First-principles data

crystal	symmetry	system	method	result
BaTb2S4	Pnma, #62	(100) face, outermost layer Ba, subsurface S	r²SCAN+rVV10	outward relaxation of surface Ba atoms relative to the slab center -0.30 angstrom
NdPd2Si2	I4/mmm	(103) surface, ending in Pd over Si	DFT (r2SCAN)	outward relaxation of surface Pd atoms relative to the slab center -0.27 angstrom
ErNiSn	Pnma, #62	(101) face, outermost layer Er, subsurface ErNiSn	DFT (r2SCAN)	outward relaxation of surface Er atoms relative to the slab center -0.18 angstrom
Y4N3	R-3m, #166	(0001) face, outermost layer Y, subsurface N	r²SCAN+rVV10	outward relaxation of surface Y atoms relative to the slab center 0.01 angstrom
Y4CS2	Cmmm, #65	(201) face, outermost layer Y, subsurface Y2CS2	DFT (r2SCAN)	outward relaxation of surface Y atoms relative to the slab center -0.48 angstrom
BaMo2O2(P2O7)2	P21/c, #14	(10-2) face, outermost layer O (out of 3 O), subsurface 2 O (out of 3 O) and P	r²SCAN+U	outward relaxation of surface O atoms relative to the slab center -0.09 angstrom
Mg4Ni	I4/m	(310) surface, ending in Mg over Mg	DFT (r2SCAN)	outward relaxation of surface Mg atoms relative to the slab center -0.14 angstrom
Ca4TiN4	P-1	(101) surface, ending in Ca over CaN	DFT (r2SCAN)	outward relaxation of surface Ca atoms relative to the slab center -0.05 angstrom
Ca2LaAg2Al7	R-3m	(01-12) surface, ending in AgAl2 over Ca	DFT (r2SCAN)	outward relaxation of surface Ag atoms relative to the slab center -0.04 angstrom; outward relaxation of surface Al atoms relative to the slab center -0.12 angstrom
PrPt	Cmcm, #63	(001) face, outermost layer PrPt, subsurface PrPt	DFT (r2SCAN)	outward relaxation of surface Pr atoms relative to the slab center -0.07 angstrom; outward relaxation of surface Pt atoms relative to the slab center -0.15 angstrom
SrMg4Pd	Pmma, #51	(100) face, outermost layer a half layer of Mg, subsurface Mg and SrMgPd	DFT (r2SCAN)	outward relaxation of surface Mg atoms relative to the slab center -0.10 angstrom
CsCl-type LiHg	Pm-3m	(111) surface, ending in half a plane of Hg over Li	DFT (r2SCAN)	outward relaxation of surface Hg atoms relative to the slab center -0.30 angstrom
Ba2ZnSbP	P21/m, #11	(001) face, outermost layer Ba, subsurface Sb	r²SCAN+rVV10	outward relaxation of surface Ba atoms relative to the slab center -0.16 angstrom
Bi2CuO4	I4cm, #108	(100) face, outermost layer a half layer of Cu, subsurface O	DFT (r2SCAN)	outward relaxation of surface Cu atoms relative to the slab center -1.16 angstrom
ordered Mg0.5Hg0.5S	P-4m2, #115	(001) face, outermost layer a half layer of Hg, subsurface S	DFT (r2SCAN)	outward relaxation of surface Hg atoms relative to the slab center -1.23 angstrom
SrAg2NiF6	P21/c	(010) surface, ending in F over F and AgF	r²SCAN+U	outward relaxation of surface F atoms relative to the slab center -0.52 angstrom
Ir2MnGa	Fm-3m, #225	(100) face, outermost layer a half layer of MnGa, subsurface 2 Ir	DFT (r2SCAN)	outward relaxation of surface Ga atoms relative to the slab center -0.22 angstrom; outward relaxation of surface Mn atoms relative to the slab center -0.03 angstrom
half-Heusler TbNiSb	F-43m	(110) surface, ending in TbNiSb over TbNiSb	DFT (r2SCAN)	outward relaxation of surface Tb atoms relative to the slab center -0.03 angstrom; outward relaxation of surface Ni atoms relative to the slab center -0.23 angstrom; outward relaxation of surface Sb atoms relative to the slab center 0.08 angstrom
Mo3NiB3	Cmcm, #63	(100) face, outermost layer Mo3NiB3, subsurface Mo3NiB3	DFT (r2SCAN)	outward relaxation of surface Mo atoms relative to the slab center -0.12 angstrom; outward relaxation of surface Ni atoms relative to the slab center -0.06 angstrom; outward relaxation of surface B atoms relative to the slab center -0.11 angstrom
C2H3CuN4S	P21/c, #14	(100) face, outermost layer H (out of CH), subsurface C (out of CH) and 2 H	r²SCAN+rVV10	outward relaxation of surface H atoms relative to the slab center 0.03 angstrom
Sc4Pt3Zn	R-3m, #166	(11-20) face, outermost layer Sc4Pt3Zn, subsurface Sc4Pt3Zn	DFT (r2SCAN)	outward relaxation of surface Sc atoms relative to the slab center 0.04 angstrom; outward relaxation of surface Pt atoms relative to the slab center -0.26 angstrom; outward relaxation of surface Zn atoms relative to the slab center 0.01 angstrom
C16H12MnN2O4	P-1, #2	(011) face, outermost layer NH, subsurface H (out of CH), C, C, 2 C (out of C2H) and H	r²SCAN+rVV10	outward relaxation of surface N atoms relative to the slab center -0.13 angstrom; outward relaxation of surface H atoms relative to the slab center -0.05 angstrom
Cd(H2PO3)2·H2O	P-1, #2	(1-10) face, outermost layer H (out of HO), subsurface H, O (out of HO) and O	r²SCAN+rVV10	outward relaxation of surface H atoms relative to the slab center 0.08 angstrom
LaNiO3	Pnma, #62	(100) face, outermost layer O, subsurface LaNiO	DFT (r2SCAN)	outward relaxation of surface O atoms relative to the slab center -0.27 angstrom
BaNdSn2S6	Pmc21, #26	(010) face, outermost layer S, subsurface S and Ba	DFT (r2SCAN)	outward relaxation of surface S atoms relative to the slab center -0.09 angstrom
GaZr2(PO4)3	R-3c, #167	(11-20) face, outermost layer 2 O, subsurface a half layer of O, P, a half layer of O, 2 P, 2 O and 4 O	DFT (r2SCAN)	outward relaxation of surface O atoms relative to the slab center -0.12 angstrom
ordered In0.5Al0.5Cl2	Pnma, #62	(210) face, outermost layer Cl, subsurface Cl and Cl	r²SCAN+rVV10	outward relaxation of surface Cl atoms relative to the slab center -0.32 angstrom
Y2CS	R-3m, #166	(10-14) face, outermost layer Y, subsurface CS	DFT (r2SCAN)	outward relaxation of surface Y atoms relative to the slab center -0.14 angstrom
La3BiO6	R-3, #148	(21-34) face, outermost layer LaO2, subsurface La	DFT (r2SCAN)	outward relaxation of surface La atoms relative to the slab center -0.16 angstrom
rutile-type TaO2	-	(001) face, outermost layer TaO2, subsurface TaO2	DFT (r2SCAN)	outward relaxation of surface Ta atoms relative to the slab center -0.27 angstrom; outward relaxation of surface O atoms relative to the slab center 0.04 angstrom
Ru5Si3	Pbam	(100) surface, ending in half a plane of RuSi over Si	DFT (r2SCAN)	outward relaxation of surface Si atoms relative to the slab center -0.33 angstrom; outward relaxation of surface Ru atoms relative to the slab center -0.44 angstrom
NbNiAs	Pnma, #62	(001) face, outermost layer Nb, subsurface As	DFT (r2SCAN)	outward relaxation of surface Nb atoms relative to the slab center -0.18 angstrom